Computed values

crystal & case & method & remark & result \\
\hline
a-TiO$_{2}$ & reaction Ti-O + HF → Ti-F + H-O of one molecule with one Ti-O bond, lowest found in a search over such bonds & r2SCAN on r2SCAN+rVV10 geometries & barely checked against measurements; a learned potential made the glass; probably about 0.2 eV too low, to judge by coupled cluster on molecules; the search is unsure in glasses with a metal; the molecule may have easier ways to react; the attacked bond doesn't fully break; the energy may include a settling of the glass & ΔE‡ (relative to the separated gas molecule and glass) 0.00 eV \\
bare Ru(0001) & reaction Ru(EtCp)2 → C14H17Ru* + H* (by C-H scission; Ru(EtCp)2 = bis(ethylcyclopentadienyl)ruthenium) at a full inhibitor layer of trichloro(propyl)silane (bound by Si(nPr)Cl3 → SiC3H7Cl* + 2 Cl*; 1.3 per nm²), 1.57 nm² cell & r2SCAN+rVV10 & not checked against measurements; from a constrained structure, not a true saddle; the inhibitors move aside, over an unknown barrier & apparent barrier (transition state vs. separated reactants) -0.91 eV; E$_{TS}$ − E$_{IS}$, with the adsorbed state as initial state (IS) 0.82 eV; increase in TS energy caused by the inhibitor, relative to the uninhibited surface, each at its best site 1.38 eV \\
amorphous HfO$_{2}$ with 6.7 OH/nm² & reaction [CH3O3S]* + HfCp(NMe2)3 → NMe2* + [CH3O3S]Hf(C5H5)(NMe2)2* (HfCp(NMe2)3 = (cyclopentadienyl)tris(dimethylamido)hafnium) at a full inhibitor layer of methanesulfonic acid (bound by MeSO3H + OH* → CH3SO3* + H2O; 4.2 per nm²), 1.19 nm² cell & HSE06-D3(BJ)//r2SCAN+rVV10 & not checked against measurements; from a constrained structure, not a true saddle; one patch of a glass that a learned potential made & apparent barrier (transition state vs. separated reactants) 1.12 eV; E$_{TS}$ − E$_{IS}$, with the adsorbed state as initial state (IS) 1.99 eV \\
a-Si$_{3}$N$_{4}$ with an areal density of 4.3 per nm² for NH$_{2}$ and 4.3 per nm² for NH & reaction Ru(dmbd)(CO)3 → Ru(dmbd)(CO)2* + CO (Ru(dmbd)(CO)3 = tricarbonyl(2,3-dimethylbutadiene)ruthenium) at a full inhibitor layer of acetic acid (bound by AcOH + NH2* → C2H3O2* + NH3; 4.3 per nm²), 1.16 nm² cell & HSE06-D3(BJ)//r2SCAN+rVV10 & not checked against measurements; a spectator ligand has slipped on or left its metal; its edge-sharing tetrahedra may be unusually reactive; one patch of a glass that a learned potential made; the slab has a lower form & apparent barrier (transition state vs. separated reactants) 2.02 eV; E$_{TS}$ − E$_{IS}$, with the adsorbed state as initial state (IS) 2.73 eV; increase in TS energy caused by the inhibitor, relative to the uninhibited surface, each at its best site 0.98 eV; reaction energy from the separated reactants to the adsorbed products 1.81 eV \\
bare Mo(110) & reaction Mo(cht)(CO)3 → Mo(cht)(CO)2* + CO* (Mo(cht)(CO)3 = tricarbonyl(cycloheptatriene)molybdenum) at a full inhibitor layer of butanethiol (bound by BuSH → C4H9S* + ½ H2; 5.9 per nm²), less one molecule per cell,, 1.54 nm² cell & optB88-vdW//r2SCAN+rVV10 & not checked against measurements; a higher saddle may lie on the way; from a constrained structure, not a true saddle; other bonds change too; the inhibitors move aside, over an unknown barrier; the top may be a constrained point on the way into the layer & apparent barrier (transition state vs. separated reactants) 1.81 eV; increase in TS energy caused by the inhibitor, relative to the uninhibited surface, each at its best site 6.46 eV \\
bare W(110) surface & reaction HfCl4 → HfCl3* + Cl* at a full inhibitor layer of pentanenitrile (bound by BuCN → C5H8N* + ½ H2; 2.7 per nm²), 1.48 nm² cell & rev-vdW-DF2//r2SCAN+rVV10 & not checked against measurements; the top may be a constrained point on the way into the layer & apparent barrier (transition state vs. separated reactants) -0.13 eV; increase in TS energy caused by the inhibitor, relative to the uninhibited surface, each at its best site 2.49 eV \\
TiN (100), bare & reaction Ru(EtCp)(dmpd) → Ru(EtCp)* + dmpd* (Ru(EtCp)(dmpd) = (2,4-dimethylpentadienyl)(ethylcyclopentadienyl)ruthenium) at a full inhibitor layer of trimethoxy(propyl)silane (bound by Si(nPr)(OMe)3 → SiC5H13O2* + CH3O*; 1.7 per nm²), 1.78 nm² cell & optB88-vdW//r2SCAN+rVV10 & not checked against measurements; a structure isn't fully relaxed; from a constrained structure, not a true saddle & apparent barrier (transition state vs. separated reactants) 4.30 eV; increase in TS energy caused by the inhibitor, relative to the uninhibited surface, each at its best site 4.31 eV \\
amorphous InGaZnO4 with 6.9 OH per nm² & reaction O-H* + HfCl4 → O-HfCl3* + HCl (first ligand exchange), 1.16 nm² cell & ωB97M-V//r2SCAN+rVV10 & r2SCAN+rVV10 missed its lab check on barriers; one patch of a glass that a learned potential made & apparent activation energy (TS relative to the separated reactants) -1.53 eV; barrier for the back reaction of the adsorbed products 0.41 eV \\